First-principles data

Formula & Symmetry & Case & Functional & Remark & Result \\
\hline
LuFeGaO4 & R3m & - & DFT (PBEsol) & doubtful & DOS near E$_{F}$ (about ±0.4 eV) 0.429 states/eV per atom; spin polarisation near the Fermi level -95.04 % \\
CuO & P42/mmc & (101) surface, 15.1 Å film & rSCAN & doubtful: it includes the strain energy of another functional's geometry & surface energy per unit area 0.81 J m-2 \\
Mg$_{2}$CdIn$_{2}$SiO$_{8}$ & Cm, no. 8 & - & SevenNet-0 (machine-learned potential) & - & VRH shear modulus G 42.34 GPa; Hill Young's modulus E$_{H}$ 114.3 GPa; max. Γ phonon freq. (computed cell) 829.0 cm-1; Poisson's ratio (Voigt–Reuss–Hill average) 0.350; v$_{L}$ (polycrystal) 5.938 km s⁻¹; aggregate shear-wave velocity V$_{S}$ 2.849 km s⁻¹ \\
AlAs & - & neutral Cu in an interstitial position (Cu$_{i}$), As-rich limit, 54-atom supercell & MACE-MPA-0 (machine-learned potential) & - & formation enthalpy 1.03 eV \\
Ni5CuAl6 & Cmmm & (010) surface, 18.3 Å film & EAM (force field) & - & surface energy per unit area 1.19 J m-2 \\
LaCu$_{2}$Si$_{2}$ & I4/mmm, no. 139 & Zn replacing Cu (Zn$_{Cu}$), sublattice concentration 1/10 & r2SCAN meta-GGA & - & DOS near E$_{F}$ (about ±0.4 eV) 0.228 states/eV per atom \\
NiCuSb$_{2}$ & P-3m1, no. 164 & neutral Sb vacancy (V$_{Sb}$), 36-atom cell, chemical potentials of the pure elements & PET-OMat-S (machine-learned potential) & - & formation enthalpy 1.41 eV \\
Mn3Fe & Pm-3m & - & DFT (PBEsol) & - & volume per atom 10.2 Å^3/atom \\
BaSrTi$_{2}$O$_{6}$ & Pm, no. 6 & neutral O vacancy (V$_{O}$) (site 3 of 4), 30 atoms/cell & DFT (PBE) & doubtful: the moment doesn't fit the electron count, so bands are partly filled on this k-mesh & net magnetic moment of the simulation cell (spin only) 0.841 μ_B; largest on-site spin moment 0.114 μ_B \\
ScSb3Se2Te4 & - & neutral Te-on-Se antisite (3-fold site) in a sheet, 20-atom cell & HSE06 hybrid DFT & doubtful & ionization potential (IP) 5.12 eV \\
TiNbGeSi3 & C2 & (100) surface, 4.2 Å film & DFT (PBEsol) & - & DOS near E$_{F}$ (about ±0.2 eV) 0.511 states/eV per atom \\
ordered Sb$_{2}$Se$_{0.5}$Te$_{2.5}$(010) & Cm, no. 8 & 8.5 Å thin film & PBE+D3(BJ) & - & ionization potential (IP) 4.84 eV \\
TiSiC$_{2}$ & P3m1, no. 156 & - & WC & - & directional harmonic mean hole mass ⟨1/m$_{h}$*⟩⁻¹ 1.637 m0 \\
MgCdSn$_{2}$O$_{6}$ & R3, no. 146 & neutral Sn vacancy (V$_{Sn}$) (site 1 of 2), 40 atoms/cell & DFT (PBE) & - & net magnetic moment of the simulation cell (spin only) 4 μ_B; largest on-site spin moment 0.494 μ_B \\
ordered LaI$_{1.5}$Br$_{1.5}$ & P3, no. 143 & neutral Br-on-I antisite (Br$_{I}$), 24-atom cell, chemical potentials of the pure elements & SevenNet-0 (machine-learned potential) & - & formation enthalpy -0.58 eV \\
ordered InAs$_{0.75}$Sb$_{0.25}$(11-20) & P3m1, no. 156 & 4.4 Å thin film & DFT (PBE) & - & electron affinity (EA) 3.52 eV \\
MnP-type PdSi(001) & - & 9.3 Å thin film & WC & - & workfunction 4.65 eV \\
AlSnN$_{2}$H & P-6m2, no. 187 & neutral Sn-on-Al antisite (Sn$_{Al}$), 30 atoms/cell & rSCAN & doubtful & net magnetic moment of the simulation cell (spin only) 0.187 μ_B; largest on-site spin moment 0.037 μ_B \\
NiAgIn$_{4}$(100) & I422, no. 97 & 10.2 Å thin film & DFT (PBE) & - & DOS near E$_{F}$ (about ±0.2 eV) 0.505 states/eV per atom \\
Mg$_{3}$Au & - & (0001) thin film, with a thickness of about 8 Å & DFT-LDA & - & DOS near E$_{F}$ (about ±0.2 eV) 0.425 states/eV per atom \\
TaSn$_{2}$S$_{3}$Se$_{3}$ & - & free-standing 2D crystal & r2SCAN meta-GGA & - & DOS near E$_{F}$ (about ±0.4 eV) 0.220 states/eV per atom \\
BaSrHfTiO6 & I-4 & - & DFT (PBEsol) & doubtful: the cell and its end members may not have kept one structure & mixing energy relative to BaSrHf$_{2}$O$_{6}$ and BaSrTi$_{2}$O$_{6}$ in the I-42m structure 6.038 meV per atom \\
Ta$_{4}$Nb$_{2}$N$_{3}$ & C2/m, no. 12 & Sb replacing Ta (Sb$_{Ta}$), dopant: Sb, 8.33% & r2SCAN meta-GGA & - & unit-cell edge length a 5.331 Å; unit-cell parameter b 9.240 Å; lattice parameter c 4.973 Å; mean distance between the dopant and its 3 nearest neighbours 2.484 Å; per-atom volume change ΔV/V$_{0}$ 1.715 % \\
CoCu$_{5}$ & R-3m, no. 166 & neutral Co vacancy (V$_{Co}$), 24 atoms/cell & DFT (PBEsol) & - & avg. 1NN radial relaxation around the defect (+ outward, − inward) -0.149 Å; maximum host-atom displacement 0.286 Å \\
TiWV2Ge8 & C222 & - & DFT (PBE) & - & DOS near E$_{F}$ (about ±0.4 eV) 0.564 states/eV per atom; mixing energy relative to TiVGe$_{4}$ and WVGe$_{4}$ in the F222 structure -1.301 meV per atom \\
A15 Nb$_{3}$Ga & Pm-3n, no. 223 & neutral Ga-on-Nb antisite (Ga$_{Nb}$), Nb-rich limit, 32-atom supercell & r2SCAN meta-GGA & - & formation enthalpy 0.58 eV \\
Nb$_{2}$W$_{2}$S$_{7}$Se & Pm, no. 6 & neutral S vacancy (V$_{S}$) (site 7 of 7), 24 atoms/cell & PBE+D3(BJ) & - & avg. 1NN radial relaxation around the defect (+ outward, − inward) -0.018 Å; maximum host-atom displacement 0.060 Å \\
InAl$_{2}$N$_{3}$ & P3m1, no. 156 & neutral Al vacancy (V$_{Al}$) (site 3 of 4), 48-atom cell, chemical potentials of the pure elements & DFT (PBEsol) & doubtful & formation enthalpy 9.12 eV \\
Pb$_{3}$Sn$_{2}$SeTe$_{4}$(100) & I4mm, no. 107 & 8.9 Å thin film & PET-OMAD-S (machine-learned potential) & - & surface energy per unit area 0.29 J m-2 \\
Pb$_{6}$S$_{3}$Se$_{2}$Te(100) & C2/m, no. 12 & 19.2 Å thin film & DFT (PBEsol) & - & ionization potential (IP) 4.36 eV \\
CrB-type ZrSi(110) & - & 14.0 Å thin film & DFT (PBE) & - & workfunction 2.71 eV \\
ScBAs$_{2}$ & Cm, no. 8 & Cd replacing Sc (Cd$_{Sc}$) (12-fold site), sublattice concentration 1/9 & DFT (PBE) & - & DOS near E$_{F}$ (about ±0.4 eV) 0.285 states/eV per atom \\